Compound, Space group, Functional, Result
tetragonal SnInCuGeAs4, I-4, HSE06 with spin-orbit coupling, narrowing of HSE06's band gap by spin-orbit coupling 0.00 eV
rhombohedral Bi8Te3, R-3m, HSE06 with spin-orbit coupling, narrowing of HSE06's band gap by spin-orbit coupling 0.00 eV; band gap by HSE06 without spin-orbit coupling 0.00 eV
rhombohedral InGeTe, R-3m, HSE06 with spin-orbit coupling, narrowing of HSE06's band gap by spin-orbit coupling 0.00 eV; band gap by HSE06 without spin-orbit coupling 0.00 eV